monoclinic TaMo3Se6Te2 (space group No. 8) by HSE06+D3(BJ) => N(E) within ~0.4 eV of EF 0.291 states/eV per atom
monoclinic Mg2Y3Au3In (space group No. 8) by SOGGA => N(E) within ~0.4 eV of EF 0.664 states/eV per atom
tetragonal Ti2NbWCo2 (space group No. 139) by HSE06 => N(E) within ~0.4 eV of EF 0.630 states/eV per atom
tetragonal Zr3Au (space group No. 123), Ni-on-Au substitution, 1/8 substitution by r²SCAN => N(E) within ~0.4 eV of EF 0.817 states/eV per atom